Calculated properties

wolframite-type InVO4 in P2/c (+0.8% biaxial strain in the (001) plane) was studied in DFT (PBEsol), where its calculated minimum direct band gap equals 1.637 eV. In experiments on unstrained BiOF (P4/nmm), the band gap is 3.64 eV. Within r2SCANh, BiOF in R-3m (+4.5% shear strain between [1-100] and [0001]) is found to have a calculated minimum direct band gap of 4.412 eV. TaNaO<sub>2</sub> in P6<sub>3</sub>/mmc, #194 was studied in DD-r2SCANH, where its calculated minimum direct band gap equals 2.712 eV. Ga<sub>4</sub>CdSb<sub>4</sub>S in R3m, #160 (+1.6% uniaxial strain along [11-20]) was studied in vdW-DF2 (remark: doubtful: the gap is so narrow that the bands may be crossed or inverted), where its calculated minimum direct band gap equals 0.093 eV. In experiments on KH2PO4 (I-42d), the band gap is 6.95 eV (298 K). ferroelectric KDP (monobasic potassium phosphate) was studied in HSE06 hybrid DFT, where its calculated minimum direct band gap equals 7.337 eV. Within DFT-LDA, Hf<sub>2</sub>Cu<sub>2</sub>In<sub>2</sub>Se<sub>5</sub>S in Pm, #6 is found to have a calculated minimum direct band gap of 0.337 eV. Pt<sub>4</sub>ZrS<sub>7</sub>Se<sub>3</sub> in P3m1, #156 (-0.8% biaxial strain in the (0001) plane) was studied in r2SCAN+rVV10 (remark: doubtful: the gap is so narrow that the bands may be crossed or inverted), where its calculated minimum direct band gap equals 0.927 eV. C14H12O8S4 in P-1 (+3.6% uniaxial strain along [100], other dimensions held) was studied in GW (G0W0@r2SCAN), where its calculated minimum direct band gap equals 3.113 eV. Sc<sub>2</sub>LiNaS<sub>4</sub> in P3m1, #156 (-4.5% biaxial strain in the (0001) plane) was studied in HSE06 hybrid DFT, where its calculated minimum direct band gap equals 3.129 eV, its hole effective mass (harmonic mean over directions) equals 0.468 m₀, its E(ε) − E(0) equals 40.82 meV per atom and its mean in-plane stress (negative in compression) equals -7.995 GPa. Within M06-SX, carbon bisulfide in P4<sub>2</sub>/mnm, #136 is found to have a calculated minimum direct band gap of 4.197 eV. Ga<sub>2</sub>S<sub>2</sub>Te in I4<sub>1</sub>md, #109 was studied in HSE06 hybrid DFT, where its calculated minimum direct band gap equals 3.203 eV and its hole effective mass (harmonic mean over directions) equals 1.685 m₀. When CuAlS2 (I-42d) is measured, the band gap is 3.6 eV (chalcopyrite) and the hole mass is 1.1 m_e (single crystal, heavy holes, topmost valence band V1, from exciton translation mass 1.0-1.3, exciton reflectivity analysis). Within HSE06 hybrid DFT, chalcopyrite copper aluminium disulphide in I-42d, #122 is found to have a calculated minimum direct band gap of 3.187 eV and a hole effective mass (harmonic mean over directions) of 0.792 m₀.